We ran rev-vdW-DF2 on r²SCAN+rVV10 geometries on one Ne atom in amorphous phase of ZnSnO3 (at the limiting aperture of a single model cell, centered 1.04 Å from the closest atom of the undeformed glass, with a nearest contact of 2.11 Å from diffusant Ne to network Zn) (remark: not checked against measurements; a learned potential made the glass; bonds of the glass change; the gas only turns or shifts at the saddle) and found that its permeation energy barrier ΔE_perm (top of the easiest pathway through the glass, with the free gas as zero) is 2.28 eV and its overall diffusion barrier along the optimal minimum-energy path (MEP) through the glass, referenced to the lowest-energy site is 1.58 eV. When the reaction Hf(NH2)CpCl2* → Hf(NH2)CpCl* + Cl* on Hf/N-terminated HfN(100) is calculated with harmonic transition-state theory on RPBE//rev-vdW-DF2 (remark: a lower minimum than the products' lies just after the saddle), the log10(k_rev/s⁻¹) at 300 °C, per site at unit coverages is 6.9. When P diffusing outward at the Si/Ti-terminated (131) surface of TiSi2 in the C54 structure (axes a < b < c, 1.4 P atoms/nm², from its most stable site 2.15 to 4.3 Å deep to that up to 2.15 Å deep) is calculated with RPBE on rescaled rev-vdW-DF2 geometries (remark: not checked against measurements; metastable, as a structure with a displaced host atom lies over 1 eV lower; the saddle leads to a state with a displaced host atom; not the effective barrier, as the route passes a lower minimum that would trap the atom), the energy of the saddle point relative to the starting site, without zero-point energy is 0.06 eV. We ran RPBE//r²SCAN+rVV10 on the reaction O-H* + Sn(OMe)4 → O-Sn(OMe)3* + MeOH (first ligand exchange) on hydroxylated rutile SnO2(110), with 4.7 terminal OH and 4.7 bridging OH per nm² (1.29 nm² cell) (remark: r2SCAN+rVV10 missed its lab check on barriers; a barrierless path may exist; a lower path may exist; other bonds change too; sensitive to the slab's thickness) and found that its energy barrier measured from the adsorbed state is 0.37 eV, its ETS − E(separated reactants) is 0.56 eV, its reverse reaction barrier relative to the adsorbed product state is 0.00 eV and its overall energy barrier including desorption (largest rise from any state to a later one) is 0.56 eV. We ran DFT (r2SCAN) on C on O's site next to Cl on O's site in monoclinic ZrO2 in P21/c (in its lowest form at each charge) (remark: not checked against measurements) and found that its charge-state -2 relaxation volume, Fermi level pinned to the valence band edge is 12.3 Å3 and its relaxation volume for q = -2, EF at the CBM is 12.1 Å3. We ran r²SCAN+rVV10 on a C atom (bonded to 3 H and B; C-B 1.62 Å) of intact adsorbed BMe3 on Al2O3(0001) (α phase, clean surface) (coverage 0.73 × 10¹⁴ cm⁻²) and found that its smallest bond length d(C–H) is 1.09 Å, its distance from C to its farthest bonded H neighbor is 1.10 Å and its vertical offset Δz from the highest non-H atom of the pre-adsorption surface is 2.3 Å. When molybdenum at the titanium position in tetragonal SrTiO3 (spin magnetic moments of 2 and 3 μB in charge states 0 and -1, respectively) is calculated with HISS (remark: depends on the cell's size; may include a distortion of the host itself; such values missed their lab check), the E_rel (q = 0, from the q = -1 geometry) is 0.95 eV, the S (q = 0, from the q = -1 geometry) is 20, the 1D effective phonon energy ħΩ, charge 0, 0/-1 CCD is 39 meV, the E_rel (q = -1, from the q = 0 geometry) is 0.90 eV, the S (q = -1, from the q = 0 geometry) is 18 and the 1D effective phonon energy ħΩ, charge -1, 0/-1 CCD is 39 meV. We ran transition-state theory on HSE06-D3(BJ)//r²SCAN+rVV10 with a ωB97M-V cluster correction on the etch step (*O)2SiF2 + HF(g) + H2O(g) → (*O)SiF3 + *OH + H2O(g) (HF breaking the Si-O back bond, with H2O as the proton's relay; once the site has reacted with 1 HF) on α-quartz SiO2(10-10) with a vicinal silanol density of 7.6 nm⁻² (in-plane cell area of 1.31 nm²) (remark: r2SCAN+rVV10 missed its lab check on barriers; a lower path may exist) and found that its log₁₀ of the surface reaction rate constant k (s⁻¹) from the adsorbed state at 25 °C is -9.6, its log₁₀ of the surface reaction rate constant k (s⁻¹) from the adsorbed state at 250 °C is -0.9 and its log₁₀ of the surface reaction rate constant k (s⁻¹) from the adsorbed state at 600 °C is 3.7. When one O atom on free-standing monolayer 1H-WSe2 with two Se vacancies, one in each face and as close as they can be is calculated with HSE06-D3(BJ) on r²SCAN+rVV10 geometries (remark: barely checked against measurements), the adsorption energy E_ads at the most favourable site (referenced to the free atom, positive means bound) is 6.84 eV, the formation energy at the deepest site with ½ O2 as reference is -4.16 eV and the deepest-site energy referenced to an adatom on the defect-free sheet is -4.67 eV. When wurtzite GaN with Ca on 16.7% of the cation sites and Zr on 16.7% of the cation sites ((0001) film at -2% biaxial strain, one quasi-random Ga32Ca8Zr8N48 cell, single domain) is calculated with DFT (PBEsol) (remark: not checked against measurements), the stiffness tensor element c11 is 239 GPa, the stiffness tensor element c12 is 127 GPa, the stiffness tensor element c13 is 114 GPa, the stiffness tensor element c33 is 245 GPa and the stiffness tensor element c44 is 50 GPa. When the reaction O-H* + O-Zr(C5H5)(NMe2)2* → (O)2Zr(C5H5)(NMe2)* + HNMe2 (later ligand exchange; following O-H* + ZrCp(NMe2)3 → O-Zr(C5H5)(NMe2)2* + HNMe2; the grafted Zr is bonded to one O and one OH of the surface) on hydroxylated (0001) surface of hexagonal La2O3 with 10.0 OH groups per nm² (surface supercell of 1.20 nm²) is calculated with rev-vdW-DF2//r²SCAN+rVV10 (remark: not checked against measurements; may be largely strain; other bonds change too), the overall reaction energy, products separated is 0.30 eV, the energy change of reaction up to the adsorbed products is -0.26 eV and the energy required to desorb the gaseous product is 0.56 eV. When HfS2 (P-3m1) with Cl on 1.04% of the S sites (3.1×10²⁰ cm⁻³) (bulk layered crystal, periodic array of neutral dopants, at the undoped r2SCAN+rVV10 lattice, no spin-orbit coupling) is calculated with r²SCAN on r²SCAN+rVV10 geometries (remark: the same calculation in HSE06 missed its lab check), the optical effective mass of electrons m*_opt is 0.691 m0 and the unscreened free-carrier plasma energy is 0.787 eV. When lithium at the gallium position neighboring nitrogen at the oxygen position in monoclinic Ga2O3 (charge +2, at a 3-fold site of O and a 4-fold site of Ga, C1 symmetry, local vibrational mode: the 2nd highest of 3, an asymmetric O-N-O stretch) is calculated with RPBE at r²SCAN's lattice (remark: its lab check passed, but had no case like this), the harmonic frequency calculated in the 80-atom host supercell with one k-point is 943 cm^-1. When Tc on Ti's site in rutile TiO2 in P42/mnm (net spin 3 μB at charge 0 and 2 μB at charge -1) is calculated with r²SCAN + one-dimensional multiphonon theory with HSE06 coupling (remark: one charge would lose its carrier to a band; depends on the cell's size; from an extrapolated curve; such values missed their lab check badly, and real capture can be far faster), the direct non-radiative multiphonon capture cross-section for electrons at 300 K, defect initially in charge state 0 is 4.2e-17 cm². We ran rev-vdW-DF2 on a parallel bilayer of CdI2-type ZnBr2 on ZrSe2 in AbC BcA stacking (sites lettered from the bottom, anions in capitals, strained to a common lattice) (remark: not checked against measurements) and found that its electrostatic potential of the top vacuum region relative to the bottom one is 60.6 mV, its interlayer shear mode of rigid layers is 11.8 cm^-1 and its ω_LBM (rigid layers) is 29.7 cm^-1. We ran hybrid DFT (HSE06) on arsenic at a substitutional site neighboring nitrogen in an interstitial position in diamond cubic Si (spin magnetic moments of 1 and 0 μB in charge states +1 and 0, respectively) (remark: one charge is never the lowest (negative U); such values missed their lab check) and found that its 1D effective phonon energy ħΩ, charge +1, +1/0 CCD is 17 meV, its E_rel (q = 0, from the q = +1 geometry) is 0.46 eV, its S (q = 0, from the q = +1 geometry) is 15, its 1D effective phonon energy ħΩ, charge 0, +1/0 CCD is 30 meV and its PL FWHM (0 K, electron capture, initial charge +1) is 0.23 eV. When SiH3SiH2* on Mo(321) at an acac precoverage of 1.8 nm⁻² (1.67 nm² cell, acac: acetylacetonate) is calculated with r²SCAN+rVV10//rev-vdW-DF2 (remark: the same calculation in rev-vdW-DF2 missed its lab check on clean surfaces; an adsorbate has partly split; an adsorbed state may be short-lived; the layer has a lower arrangement that the search missed; the clean surface was searched harder than the layer; the clean surface's cell may differ in width), the change in adsorption energy relative to the clean surface (positive = weaker binding) is 1.15 eV. When the recoil ejection of AlF from the surface of F-modified Al(110) (8.9 F nm⁻² added to the bare surface) (kick along the outward normal to the group AlF as a whole, which has 4 Al-F and 1 Al-Al bonds to the surface and whose Al lies 1.43 Å below the highest atom, 0.90 nm² cell at 0 K, one trajectory after a recoil of 11.63 eV) is calculated with r²SCAN molecular dynamics, the magnetization integrated over the atomic spheres of the AlF at 7.77 fs is 0.00 μB, the magnetization integrated over the atomic spheres of the AlF at 15.92 fs is 0.00 μB, the magnetization integrated over the atomic spheres of the AlF at 26.68 fs is 0.28 μB, the magnetization integrated over the atomic spheres of the AlF at 37.68 fs is 0.35 μB, the magnetization integrated over the atomic spheres of the AlF at 50.56 fs is 0.33 μB and the magnetization integrated over the atomic spheres of the AlF at 65.28 fs is 0.31 μB. We ran PBE0-D3(BJ)//ωB97X-D3(BJ) on the gas-phase dissociative electron attachment e⁻ + Hf(SiH3)(NMe2)3 → Hf(NMe2)3 + SiH3⁻ (remark: not checked against measurements) and found that its 0 K thermochemical threshold energy is 1.75 eV. When Hf0.5Zr0.5O2:(Ca,W) in the polar Pca2₁ phase, on 3.12% and 3.12% of cation sites respectively (cell relaxed to zero stress, single Hf15Zr15CaWO64 SQS, all units switched together via the tetragonal structure) is calculated with DFT (r2SCAN) (remark: the same calculation in r2SCAN+rVV10 missed its lab check; real films switch at far lower fields), the intrinsic Ec from the steepest slope of the path (forward) is 11.0 MV/cm and the backward intrinsic coercive field (maximum-slope estimate from the switching path) is 9.5 MV/cm. When an Al atom (bonded to 4 O at 1.78 to 1.86 Å and 1 Cl at 2.49 Å; bonded to the added Cl; at the interface) at an O vacancy with added 2 Cl (charge +2; 1.2 Å into the amorphous InGaZnO4 from the interface) in a stack of amorphous InGaZnO4 capped with amorphous Al2O3 is calculated with HSE06 ΔSCF (remark: atoms' shifts narrowly missed their lab check; one small model of the interface; includes a wider rearrangement of the stack; the frozen core made Al's shifts 12% off in test molecules), the Al 2p binding energy shift with respect to the same atom without the defect is 1.39 eV. We ran DFT (r2SCAN) on fluorine-doped c-SrTiO3 (Pm-3m) (F on 2.08% of O sites, 1.0×10²¹ F atoms per cm³) (regularly spaced neutral dopants, constrained to the pristine r2SCAN cell, no SO coupling) (remark: not checked against measurements; forms that distort the whole host were lower) and found that its carrier group velocity at the Fermi surface divided by that of the pristine host band, corrected for the array's zone folding is 0.97, its spectral weight of the band crossing EF after unfolding is 98 %, its contribution of fluorine orbitals to the band on the Fermi surface (FS) is 0.0 % and its percentage contribution of the replaced atom to the undoped band at the Fermi level is 0.0 %. We ran HISS on interstitial O near the interface of Al2SiO5 on GaN(0001) (5.4 Å into the GaN from interface 2, the N face, (000-1), of GaN against Al2SiO5, bonded to 4 Ga at charge +2, bonded to 3 Ga at charge -2) (remark: one site in one model; includes a wider rearrangement of the stack; the defect moves or rebonds away from this site; the same calculation in HSE06 missed its lab check) and found that its Hubbard U of the defect level, U_eff, with q = +1 as the middle charge state is 0.18 eV and its Hubbard U of the defect level, U_eff, with q = 0 as the middle charge state is 2.12 eV. We ran HSE06 on r²SCAN geometries on an O atom (bonded to 4 In; 2.76 Å from the defect) at an O vacancy (charge +2; the missing O was bonded to 2 In and 2 Ga; nearest metals Ga at 2.0 Å, Ga at 2.1 Å, In at 2.6 Å, In at 2.7 Å and In at 3.6 Å) in amorphous In-Ga oxide (In:Ga = 3:1) (remark: such values missed their lab check; a learned potential made the glass) and found that its oxygen-17 quadrupolar coupling C_Q is 1.98 MHz.